Calculated properties

* m-HfO$_{2}$, V$_{Hf}$ center, net spin moment: 1 μB for charge -1, 0 μB for charge -2, metastable defect configuration for charge -2: DD-r2SCAN (remark: one charge is never the lowest (negative U); one vibration describes it poorly; the host also self-traps holes; such barriers missed their lab check, and real ones can be far lower) activation barrier for capture of a hole at charge -2, Marcus model 0.12 eV
* β-N$_{4}$Si$_{3}$, Os$_{Si}$ center, μ$_{tot}$(q = +2) = 2 μB, μ$_{tot}$(q = +1) = 1 μB: r2SCAN (remark: the spin is unsure; one charge would lose its carrier to a band; from an extrapolated curve; such barriers missed their lab check, and real ones can be far lower) activation barrier for capture of a hole at charge +1, Marcus model 0.22 eV
* Si, Pt$_{Si}$ center, μ$_{tot}$(q = +1) = 1 μB, μ$_{tot}$(q = 0) = 0 μB: HSE06 (remark: the spin is unsure; other motions may carry the capture; the carrier changes its orbital on the way; such barriers missed their lab check, and real ones can be far lower) Marcus barrier for conduction-band electron capture by the +1 charge state 0.65 eV